Simulation summary

| crystal | case | functional | remark | Ru 3d5/2 core-level binding energy (CLBE, Fermi-level reference, aligned to one measured peak) [eV] | Ru 3d5/2 core-level shift with respect to the substrate line [eV] | initial-state contribution to the Ru 3d5/2 core-level shift relative to the substrate peak [eV] | screening component of the substrate-referenced ruthenium 3d5/2 binding-energy shift [eV] |
|---|---|---|---|---|---|---|---|
| clean (0001) surface of ruthenium | surface Ru atom (bonded to 9 Ru, and to Ru of the adsorbate; level with the adsorbate-free surface's top heavy atom; one of 3 alike) beside the adsorbed product of the step RuCp2 → Ru(C5H5)* + C5H5*, coverage 0.99 per nm² | r2SCAN ΔSCF on r2SCAN+rVV10 geometries | its lab check passed, but had no case like this; the product may have lower forms | 279.84 | -0.15 | -0.11 | -0.04 |